Relaxed structures from a DFT study of Zn on Al's site near the interface of amorphous Al2O3 on amorphous In3GaZn2O8

They can include metastable forms and reference structures, such as a clean host or a free molecule. Learned potentials proposed many of the starting structures, and made any amorphous part.

A periodic cell (Al103Ga20In60O316Zn41, charge -1), relaxed in HSE06:
540
Lattice="11 11 0 -11 11 0 0 0 26.1985" pbc="T T T"
O -3.512 9.564 0.236
O 0.311 21.016 0.165
In -2.807 3.537 0.285
O 7.636 9.478 0.255
In -2.732 14.485 0.441
O 5.566 7.118 0.495
O -5.442 7.29 0.602
In 2.614 14.818 0.641
In 2.571 3.723 0.707
O -0.039 10.408 0.697
Zn 3.46 11.333 0.724
Zn -7.407 11.357 0.748
Zn -4.198 11.257 0.81
Ga -5.229 5.423 1.02
O 6 14.178 1.031
O -1.756 16.151 1.013
Ga -5.241 16.276 1.031
In -1.538 20.001 1.05
In 3.501 7.414 1.109
In -7.507 7.524 1.126
Zn 7.537 11.364 1.13
O -4.928 14.236 1.14
O 1.328 18.73 1.147
O -1.712 4.996 1.213
In -0.139 6.311 1.231
O 1.382 7.722 1.205
In -1.725 9.23 1.182
O 3.894 5.183 1.439
O 3.907 16.283 1.398
In 0.127 17.017 1.413
Zn -0.079 2.313 1.546
O -1.997 2.109 1.612
O -7.726 9.687 1.724
O 3.245 9.687 1.747
Zn 0.103 13.542 1.742
O -1.758 13.269 1.776
Zn 1.286 9.598 1.911
Zn -9.662 9.757 1.942
O -7.623 13.015 1.868
O 3.294 13.05 1.869
O 1.103 15.122 2.279
O -1.654 7.528 2.43
O 6.018 11.136 2.382
O -1.464 18.43 2.396
O 1.228 3.436 2.466
O 8.885 10.466 2.516
O -5.19 11.159 2.475
O -10.17 11.711 2.529
O -2.222 10.556 2.745
O 0.9 11.957 2.691
In 5.403 13.092 2.673
O -4.435 16.707 2.726
Zn -2.5 16.699 2.739
O -4.516 5.694 2.77
Zn -2.574 5.688 2.804
In -5.655 13.169 2.789
O -7.021 7.312 3.175
O 3.913 7.254 3.157
Zn 4.107 5.199 3.447
Ga -8.779 12.729 3.378
Zn 4.191 16.157 3.406
Zn -2.141 2.684 3.471
O 0.486 6.462 3.546
Ga 10.321 11.041 3.523
Ga -0.636 11.155 3.452
Ga 2.432 12.607 3.516
In 4.206 9.429 3.587
O 0.212 9.462 3.632
In -6.745 9.571 3.577
Zn -2.113 13.7 3.615
O 0.639 17.543 3.672
O 0.24 20.41 3.655
O -1.6 4.433 4.05
O -3.857 13.01 3.967
O 7.166 12.959 3.957
Ga -0.851 7.725 4.117
O 4.735 14.435 4.075
O -1.508 15.498 4.054
Ga -0.758 18.73 4.129
Zn 2.23 7.097 4.222
O 6.088 8.934 4.208
In -3.751 10.741 4.233
In 7.205 10.7 4.19
O -6.266 14.553 4.195
In 0.599 4.414 4.276
O -4.905 8.996 4.258
O -7.575 11.444 4.256
O 3.596 11.376 4.276
In 0.711 15.497 4.34
Zn 2.404 18.127 4.322
O -0.976 1.478 4.568
In 6.444 6.905 4.569
In -4.633 6.965 4.592
O -0.982 12.449 4.683
O 2.608 5.281 4.813
O 1.803 13.634 4.928
O 2.761 16.288 4.859
O 1.744 2.589 4.966
O -2.509 7.12 5.013
O -2.445 18.175 4.972
O 2.868 8.688 5.193
O -8.037 8.751 5.252
Zn 1.116 9.503 5.382
Zn 1.197 20.507 5.397
O 8.814 10.195 5.545
In -4.706 13.904 5.645
In 6.264 13.919 5.568
O -4.207 5.014 5.673
O -4.108 16.016 5.682
O -2.277 10.164 5.753
O -0.205 8.09 5.879
O -0.167 19.129 5.935
O 6.341 11.514 6.014
Zn -6.746 11.56 6.011
O -4.713 11.552 6.009
In -2.086 4.978 6.061
Zn 4.328 11.543 6.057
In -2.008 15.945 6.089
In 3.058 3.899 6.215
O 5.141 6.928 6.224
O 0.068 4.869 6.263
O -5.83 6.986 6.325
In 3.053 14.945 6.327
O 0.171 15.878 6.321
In 9.121 12.085 6.446
Zn 1.137 12.62 6.53
Zn 1.151 1.587 6.55
In -1.834 12.031 6.555
O -6.517 13.433 6.616
O 4.49 13.442 6.605
O -2.93 2.965 6.738
O -2.894 13.953 6.777
In -2.125 19.412 6.801
In -2.162 8.389 6.887
O -9.851 10.662 6.894
O 1.11 10.673 6.874
Zn 0.346 6.574 7.042
In 3.853 8.238 7.072
In -7.106 8.316 7.148
Zn 0.377 17.605 7.092
Zn -5.168 5.481 7.328
Zn -5.153 16.483 7.292
O -0.434 2.03 7.495
O -0.416 13.103 7.505
O -1.698 6.405 7.649
O 4.305 10.263 7.567
O -6.705 10.35 7.616
O -1.654 17.41 7.635
O 2.096 2.844 7.78
O 1.763 7.759 7.842
O 2.11 13.805 7.813
O 7.179 8.728 7.928
O 1.782 18.786 7.893
O -3.859 8.771 8.042
In 6.432 10.743 7.996
In -4.575 10.787 8.002
O 4.15 4.738 8.062
O 4.135 15.729 8.113
Ga 0.91 9.465 8.219
Ga 0.915 20.481 8.245
O 8.351 11.549 8.366
O -2.655 11.587 8.468
In 4.004 13.504 8.711
In -7.014 13.556 8.698
O -0.832 9.11 8.777
In 7.763 13.761 8.836
O -0.835 20.168 8.828
O -4.214 4.798 8.928
O -5.056 12.741 8.932
O 5.946 12.695 8.935
In -3.232 13.796 8.879
O -4.185 15.846 8.906
In 0.344 3.016 9.106
O 4.38 7.985 9.165
In 0.348 14 9.158
Zn -2.411 5.587 9.262
O -6.655 8.081 9.257
Zn -2.366 16.599 9.253
O -1.592 3.834 9.7
Zn 2.226 7.498 9.796
In 6.548 8.107 9.815
O 1.821 9.614 9.827
In 3.963 10.042 9.826
O -1.583 14.85 9.764
Zn 2.265 18.532 9.839
In -4.477 8.189 9.939
O -9.193 9.674 9.856
In -7.061 10.137 9.872
O 3.3 11.991 9.946
In 4.774 5.234 10.018
O -7.739 12.097 10.003
O 6.075 10.125 10.146
In 9.267 11.071 10.15
In 4.79 16.199 10.07
O -4.954 10.229 10.228
O -0.148 1.324 10.348
Ga -0.887 8.053 10.335
In -1.765 11.119 10.263
O -0.105 12.272 10.337
O 1.784 3.774 10.388
O -2.535 7.197 10.416
O 1.752 14.791 10.441
O -2.513 18.203 10.41
Ga -0.869 19.073 10.371
O 0.485 6.907 10.626
Zn 1.56 11.428 10.656
Zn -9.496 11.461 10.682
O 4.563 14.244 10.716
O -6.407 14.289 10.704
O 0.506 17.935 10.659
Zn 5.939 12.636 10.931
Zn -5.071 12.66 10.928
O -3.048 12.717 10.946
O 7.957 12.653 10.87
O 3.175 6.332 11.03
O -5.03 6.508 11.143
O 5.987 6.508 11.116
O 3.177 17.322 11.064
O -1.193 9.511 11.524
O -1.175 20.531 11.542
Ga -8.04 13.815 11.555
Ga 2.94 13.855 11.603
In 1.39 5.333 11.838
In -1.794 2.942 11.86
In 1.372 16.36 11.891
O -7.299 9.538 12.022
O 3.726 9.501 11.997
In -1.814 14.006 11.956
Zn -3.162 6.391 12.154
Zn -3.17 17.452 12.167
In -6.55 7.482 12.301
In 4.475 7.457 12.285
O -8.912 12.355 12.319
O 2.1 12.363 12.295
O -0.169 3.976 12.404
O -0.191 15.026 12.521
O -3.078 4.52 12.582
O -4.788 8.548 12.697
O 6.213 8.519 12.742
O -5.687 12.226 12.688
O 5.349 12.197 12.691
O -3.055 15.599 12.691
O 2.882 4.14 12.836
Zn -5.495 10.336 12.755
Zn 5.517 10.311 12.789
O 2.893 15.176 12.867
O -0.971 1.416 13.328
Ga -1.099 8.957 13.307
O -0.962 12.418 13.328
Ga -1.077 19.987 13.324
O -2.338 7.582 13.503
O -2.301 18.598 13.523
Ga 0.845 1.464 13.621
In 2.454 9.392 13.631
Ga 0.865 12.436 13.621
O 0.601 8.364 13.73
In -8.532 9.472 13.684
O 0.627 19.407 13.762
O 0.847 5.677 13.973
O 3.396 7.461 13.991
O 0.886 16.694 14.038
O 3.405 18.552 14.027
Al -0.069 4.22 14.123
Ga -5.124 13.002 14.22
Ga 5.914 13.015 14.21
O 5.681 14.856 14.233
Al -3.48 4.202 14.273
O -5.388 14.852 14.268
Al -3.602 15.196 14.303
Al 0.01 15.213 14.252
Zn 3.778 4.473 14.405
O -3.309 13.418 14.441
Zn 3.855 15.429 14.418
O 1.367 10.919 14.528
O 7.714 13.404 14.462
In -3.896 8.521 14.59
In 7.129 8.525 14.602
O -9.632 10.988 14.593
O -4.688 10.461 14.668
O 6.399 10.482 14.664
O 0.927 2.915 14.752
O -1.59 9.931 14.82
O 9.433 9.949 14.847
O 1.006 13.863 14.762
Al 0.726 7.073 14.946
O -1.586 4.506 14.965
Al 0.76 18.113 14.976
In -1.842 12.091 15.223
In 9.15 12.094 15.23
O -3.744 5.685 15.35
O -1.444 15.427 15.262
O -3.701 16.637 15.401
O 3.085 9.339 15.675
O -7.929 9.4 15.748
O -0.819 7.233 15.85
Al 3.634 7.598 15.844
O 4.046 5.754 15.942
Al -2.047 5.939 15.929
Al -7.356 7.642 15.871
O 5.635 7.644 15.925
O -5.772 12.563 15.945
O 5.279 12.565 15.942
O 4.057 16.776 15.913
O -0.785 18.267 15.876
O -5.377 7.68 15.956
Al -2.021 16.985 16.002
O 1.911 6.854 16.198
Al 1.856 10.491 16.237
O 1.937 17.9 16.235
O 2.995 3.539 16.31
Al -1.236 8.946 16.296
Al -9.168 10.548 16.296
Al -4.869 11.053 16.294
Al 6.183 11.064 16.291
O 3.062 14.528 16.294
Al -1.229 19.971 16.32
Al -5.231 5.847 16.409
Al 5.762 5.84 16.42
Al 1.203 2.667 16.51
Al 1.294 13.632 16.549
O 8.085 8.44 16.607
O -2.933 8.488 16.614
O -0.624 2.096 16.702
O -0.561 13.046 16.689
Al 2.398 16.201 16.698
Al 2.373 5.206 16.765
O -3.185 11.407 16.75
O 7.854 11.401 16.812
O 2.125 12.109 16.817
O 0.316 9.669 16.882
O -8.972 12.172 16.917
O 0.292 20.737 16.947
Al 4.562 13.842 16.986
Al -6.47 13.872 16.97
O 0.702 15.354 16.968
O 0.652 4.318 17.112
Al -1.186 14.65 17.217
O -5.266 15.172 17.241
O 5.739 15.175 17.247
O 5.522 9.825 17.336
O -5.507 9.847 17.405
Al -1.237 3.569 17.483
O -2.127 5.137 17.502
Al -4.465 8.275 17.493
Al 6.534 8.265 17.473
O -2.087 16.222 17.597
O -2.929 13.905 17.692
O 3.889 7.736 17.874
O -7.146 7.76 17.876
O 8.03 13.879 17.882
O -4.375 6.408 17.975
O -4.376 17.398 17.967
Al -3.734 4.46 18.137
O 2.601 10.21 18.137
Al -3.704 15.448 18.083
O -8.413 10.284 18.225
Al -6.924 9.414 18.349
Al 4.119 9.412 18.312
Al -3.092 12.27 18.284
Al 7.899 12.222 18.377
O 2.555 5.327 18.516
O 4.197 12.981 18.463
O -6.81 13.058 18.471
O 2.562 16.312 18.452
Al 0.874 9.569 18.62
O 1.46 13.596 18.647
Al 2.526 12.088 18.672
Al -8.469 12.163 18.739
Al 0.832 20.64 18.684
O 1.407 2.586 18.882
Al 2.809 6.976 19.049
Al 1.106 15.374 19.049
Al 2.703 17.971 18.955
Al 1.1 4.386 19.122
O 1.357 7.947 19.14
O -4.532 11.655 19.134
O -0.764 14.525 19.054
O -4.19 8.555 19.244
O 6.842 8.561 19.211
O -0.827 9.079 19.208
O 6.454 11.614 19.18
O 1.334 19.027 19.171
O -0.846 3.488 19.268
O -1.675 11.887 19.259
O -0.855 20.098 19.26
O 0.812 11.24 19.366
O 9.32 11.88 19.384
Al -0.124 12.868 19.357
O 0.067 16.777 19.418
O -0.007 5.731 19.474
Al -0.132 1.858 19.592
O -10.223 11.219 19.589
Al -3.796 6.83 19.702
Al -3.78 17.858 19.661
O -3.445 15.649 19.833
O -3.511 4.764 19.897
Al -0.33 7.434 19.886
Al -1.551 16.036 19.854
Al -0.338 18.445 19.89
O 4.548 9.547 20.023
Al 5.017 12.504 19.988
Al -5.922 12.56 19.965
O -2.076 17.806 20.001
Al -1.588 5.054 20.06
O -2.09 6.828 20.058
O -6.486 9.383 20.14
Al -1.537 10.363 20.166
Al -4.635 10.014 20.283
Al 6.322 9.98 20.276
Al 9.446 10.34 20.258
O -7.651 11.907 20.402
O 3.261 11.882 20.436
O 3.422 17.795 20.556
O 3.529 6.75 20.655
O 6.023 6.303 20.846
O 1.781 4.32 20.943
O -5.08 6.422 20.884
O 5.865 13.872 20.946
O 1.83 15.299 20.883
O -3.032 10.257 21.013
O -5.068 13.825 20.975
O 7.937 10.206 21.061
O 0.446 12.95 21.069
Al 1.012 11.224 21.249
Al -4.716 15.577 21.25
O 0.387 1.898 21.339
Al -6.177 7.8 21.308
O 2.016 9.739 21.312
Al 6.089 15.673 21.334
O -5.442 11.382 21.369
O 5.555 11.4 21.42
Al 3.727 10.358 21.458
Al -7.222 10.515 21.475
Al -10.086 11.182 21.477
O 0.162 7.416 21.578
O -8.935 9.843 21.561
O -0.568 10.464 21.577
O -1.149 15.644 21.552
Al 2.926 16.485 21.622
O 0.146 18.431 21.601
Al 2.916 5.462 21.685
Al 4.952 7.455 21.706
O -0.618 21.374 21.73
O -1.235 4.669 21.765
O -4.814 8.83 21.947
O 6.162 8.757 21.904
Al 1.335 14.046 22.049
Al 1.308 3.114 22.139
O 4.344 15.59 22.222
O 4.302 4.527 22.27
Al 1.677 8.2 22.304
Al -4.464 12.671 22.312
Al 6.417 12.741 22.254
Al 1.696 19.137 22.372
Al 0.104 16.736 22.451
Al 0.123 5.835 22.595
O -7.395 8.279 22.581
O 3.611 8.443 22.562
Al 7.536 9.51 22.62
Al -3.412 9.638 22.623
O 8.108 13.185 22.75
O -2.808 13.321 22.693
O 1.917 6.371 22.807
O -3.768 15.833 22.795
O 1.863 17.279 22.781
O -3.862 4.822 22.852
Al -2.296 3.93 22.971
O -8.319 13.361 23.018
Al -2.109 15.132 22.961
O 1.042 11.463 23.068
O 2.717 13.444 23.059
Al -0.403 10.203 23.304
O -7.059 10.936 23.285
O 3.9 10.912 23.276
O 0.568 15 23.294
O 0.668 4.109 23.398
O -2.041 19.83 23.427
Al -0.566 20.929 23.413
O 5.185 6.691 23.471
O -1.947 9.107 23.453
O -3.986 11.127 23.521
O -10.057 11.355 23.458
Al -6.918 14.319 23.51
Al 4.111 14.403 23.524
O 6.993 10.961 23.607
O 0.773 8.922 23.731
O -5.451 13.34 23.676
O 5.554 13.371 23.687
O -1.218 16.845 23.699
Al 2.52 11.82 23.838
O 0.73 19.752 23.843
O -0.941 6.187 23.911
Al -8.421 11.814 23.887
O -5.974 6.495 24.071
Al -4.467 16.781 24.123
Al -4.407 5.861 24.221
Al -6.872 7.94 24.213
Al 4.176 7.961 24.155
Al 8.285 12.135 24.218
Al 5.316 10.788 24.336
Al -5.603 10.879 24.308
Al -2.396 12.596 24.268
Al -1.717 7.61 24.419
Al -1.774 18.326 24.389
O 9.744 11.213 24.544
O -1.046 11.459 24.541
O -1.717 3.631 24.623
O -1.645 14.376 24.628
O -3.454 7.299 24.7
O 5.39 9.096 24.821
O -5.671 9.177 24.785
O -3.475 18.096 24.831
Al 0.013 3.902 25.002
Al 0.094 14.851 24.967
Al 0.445 0.574 25.327
O 2.997 7.685 25.336
O -7.042 14.374 25.294
O 4.011 14.416 25.3
O 2.803 19.04 25.35
Zn 1.105 8.16 25.437
O 2.099 11.421 25.486
O -4.579 15.624 25.46
O -8.729 11.626 25.565
O 7.394 12.712 25.617
O -3.536 12.825 25.629
Al 5.579 13.423 25.603
Al -5.315 13.656 25.558
Al 1.011 19.367 25.606
O -4.289 4.882 25.675
Al 0.345 11.649 25.72
O 0.282 2.287 25.801
Al -4.485 8.299 25.759
Al 6.579 8.252 25.842
O 4.958 11.749 25.752
O -5.826 11.808 25.819
O -0.735 18.685 25.758
O 1.041 15.981 25.936
O -0.91 7.871 25.963
O 0.484 13.406 25.972
O 0.936 4.873 26.17
